Calculated properties

We ran r2SCAN+rVV10 on ZnCo$_{2}$F$_{6}$ [Immm] and found that its cell volume per atom is 10 Å3/atom. When Ni$_{6}$Cd$_{2}$B [Fm$\bar{3}$m] is calculated with GGA-PBEsol, the cell volume per atom is 12 Å3/atom. We ran r2SCAN+rVV10 on Cs2Hg3Te4 [Pbcn] and found that its cell volume per atom is 38 Å3/atom. When Th5O8Se2 [I4/mmm] is calculated with r²SCAN, the cell volume per atom is 16 Å3/atom.